Calculations on a surface Ir atom (bonded to H and 9 Ir; 1.2 Å below the adsorbate-free surface's top heavy atom; one of 2 alike) beside intact adsorbed SiMe2(NMe2)2 on Ir(111), with a quarter layer of O in fcc hollows (2×2) (coverage 0.98 per nm²) with r²SCAN ΔSCF on r²SCAN+rVV10 geometries (remark: its lab check passed, but had no case like this) yield a core-level Ir 4f7/2 binding energy (from the Fermi level, calibrated to one measured line) of 60.27 eV, a core-level Ir 4f7/2 binding-energy shift (relative to the substrate's own line) of -0.54 eV, an initial-state part of the Ir 4f7/2 shift (relative to the substrate's own line) of -0.57 eV and a final-state (screening) part of the Ir 4f7/2 shift (relative to the substrate's own line) of 0.03 eV.